Simulation summary

Q: What does HSE give for ZrGa2 (Cmcm, No. 63)?
A: The electronic DOS in a window of about ±0.2 eV centered on the Fermi energy is 0.476 states/eV per atom.

Task: estimate the HSE result for HfZr2 (P6/mmm) (-1.5% biaxial strain in the (0001) plane, other dimensions held).
Answer: electronic DOS in a window of about ±0.2 eV centered on the Fermi energy 0.511 states/eV per atom, mean magnitude of the group velocity on the Fermi surface 4.090 10⁵ m/s, energy relative to the unstrained structure 8.457 meV per atom and average in-plane stress (σ_xx + σ_yy)/2 (tensile > 0) -4.116 GPa